Formula & Method & Transition-state Ta–Br bond length for the bond being broken [angstrom] & Imaginary frequency of the transition state (magnitude, rigid slab) [1/cm] & net adsorbate charge at the transition state from Bader analysis [e] & ZPE correction to Ea,fwd [eV] \\
\hline
dissociation of Ta(NH)Br3* into Ta(NH)Br2* and Br* on N-terminated ε-TaN(10-11) & rev-vdW-DF2 & 3.09 & 39 & -0.91 & -0.01 \\